With unimolecular rate theory on PBE0-D3(BJ), we obtain for gaseous CH2CHNCCH2 (at 10 Pa with 100 Pa N2 as the bath gas) (remark: the same calculation in ωB97M-V missed its lab check on main-group rates; faster routes may be missing) a log10 of the upper limit to the total single-step unimolecular decomposition rate in s⁻¹ at 100 °C of -21.4, a log10 of the upper limit to the total single-step unimolecular decomposition rate in s⁻¹ at 200 °C of -13.0, a log10 of the upper limit to the total single-step unimolecular decomposition rate in s⁻¹ at 300 °C of -7.7, a log10 of the upper limit to the total single-step unimolecular decomposition rate in s⁻¹ at 400 °C of -4.2 and a temperature at which the upper bound on the total single-step unimolecular decomposition rate constant reaches 0.01 s⁻¹ of 485 °C.
With unimolecular rate theory on CCSD(T)//PBE0-D3(BJ), we obtain for gaseous cyclo[C(CO)CHCHCHCH] (at 10 Pa with 100 Pa N2 as the bath gas) (remark: the same calculation in ωB97M-V missed its lab check on main-group rates; faster routes may be missing; the fastest channel needs a change of spin, so may be far slower) a log10 of the upper limit to the total single-step unimolecular decomposition rate in s⁻¹ at 100 °C of -22.0, a log10 of the upper limit to the total single-step unimolecular decomposition rate in s⁻¹ at 200 °C of -13.5, a log10 of the upper limit to the total single-step unimolecular decomposition rate in s⁻¹ at 300 °C of -7.9, a log10 of the upper limit to the total single-step unimolecular decomposition rate in s⁻¹ at 400 °C of -4.0 and a temperature at which the upper bound on the total single-step unimolecular decomposition rate constant reaches 0.01 s⁻¹ of 470 °C.